* Nb₆CuAsP (#174): AM05 cell volume per atom 16.0 A^3/atom
* (112̄0)-oriented CsSnSbBr₆ surface (#149), film thickness 3.7 Å: PBEsol ionisation energy 6.03 eV
* chalcopyrite AgGaTe₂: HSE06 ΔHf -0.40 eV per atom [expt.: formation enthalpy -119.6 kJ/mol (298 K, EMF)]
* CaPdPtGe2 (P4/nmm), (100) surface, 6.5 Å film: LDA (remark: doubtful) density of states within about 0.2 eV of the Fermi energy 0.577 states/eV per atom
* BaPdSiGe2 (I4mm): LDA (remark: doubtful: it includes the strain energy of another functional's geometry) ΔHf -0.61 eV per atom
* Mn3Cu4Ge2 (P-62m): HISS density of states within about 0.2 eV of the Fermi energy 0.267 states/eV per atom, spin polarization near the Fermi level -13.70 %, maximum site-projected spin moment 4.210 Bohr magnetons
* Co4PdNi (P3m1): r2SCAN total magnetic moment per atom 1.40 μ_B/atom
* Ti₄Mn₃Ir (#47): SevenNet-0 (machine-learned potential) Hill shear modulus 74.88 GPa, aggregate Young's modulus Y (VRH) 201.5 GPa, highest phonon frequency at q = 0 for the cell used in the calculation 335.7 cm^-1, ν_VRH 0.346, polycrystalline longitudinal elastic wave velocity vl 6.178 km/s, polycrystalline shear wave velocity 3.000 km/s
* NiSe, (110) film, about 9 Å thick, with Te for the outermost Se: HSE06 E_vac − EF 4.67 eV
* UH2O4 (Cmce): r2SCAN+D3(BJ) calculated width of the largest electronic gap close to EF 2.183 eV, calculated energy of the lowest unoccupied state relative to the highest occupied state 2.183 eV
* Ru₂Co₂NiSi₁₀, (110)-oriented film, roughly 9 angstroms thick, using the ordered phase's crystallographic axes, outermost cobalt atoms replaced by vanadium: PBEsol mean nearest-neighbour distance 2.329 angstrom, thickness d from the bottommost to the topmost atom 8.940 angstrom, dNN between a substituted site and the rest of the film 2.393 angstrom
* Ga₂AlN₃ (#6), Mg atom occupying an Al lattice site (site 2 of 2), 1/8 substitution: r2SCAN+rVV10 (remark: doubtful) M_tot per cell 0.452 Bohr magnetons, maximum site-projected spin moment 0.085 Bohr magnetons
* Ta₂CrCo₃ (#166), Ni atom occupying a Co lattice site, 1/12 substitution: HSE06 energy of substitution -0.33 eV
* Ti₃Se₂S₃Te (#1): PET-OMat-S (machine-learned potential) (remark: doubtful: it includes the strain energy of another functional's geometry) ΔHf -1.13 eV per atom
* CaScBi₂ (#166), Sn atom occupying a Bi lattice site, 1/14 substitution: r2SCAN+rVV10+SOC (remark: doubtful: it includes the strain energy of another functional's geometry) energy of substitution 0.95 eV
* Ga₆Te₃SeS₂ (#8): LDA (remark: doubtful: it includes the strain energy of another functional's geometry) ΔHf -0.45 eV per atom
* Rb2TeBrCl3I2 (Cm): LAK hole effective mass (harmonic mean over directions) 1.162 m_0
* Hf2Zr2Nb3N7 (C2/m), (100) surface, 9.9 Å film: PET-OMat-S (machine-learned potential) surface formation energy 1.68 J m-2
* Ti3Ag2Al (P4/mmm): r2SCAN total magnetic moment per atom 0.47 μ_B/atom
* Si2CGe (Fmm2), (100) surface, 3.5 Å film: r2SCAN surface formation energy 1.16 J m-2
* Ba₂Ru₂AsP (#74): BEEF-vdW (remark: doubtful: it includes the strain energy of another functional's geometry) alloy formation enthalpy from the P4/nmm parent compounds BaRuP and BaRuAs 2.805 meV/atom
* WNi₂ (#71), neutral vacant Ni site, supercell of 27 atoms: r2SCAN+rVV10 density of states within about 0.4 eV of the Fermi energy 0.597 states/eV per atom
* (100)-oriented BaNbRhAs₂ surface (#119), film thickness 8.2 Å: WC E_vac − EF 3.42 eV
* 1T-TiSe2 (P-3m1), Mn substituting for Ti, 1 in 9: r2SCAN+rVV10 density of states within about 0.4 eV of the Fermi energy 0.304 states/eV per atom, spin polarization near the Fermi level 13.82 %, M_tot per cell 3.08 Bohr magnetons, maximum site-projected spin moment 3.278 Bohr magnetons